DFT results

- FeAu3In20Se32 in C2, monoclinic: r2SCAN+rVV10 E_form -0.59 eV per atom
- CaZrN2(10-14) surface in R-3m, rhombohedral: DFT-LDA specific surface energy 1.20 J/m^2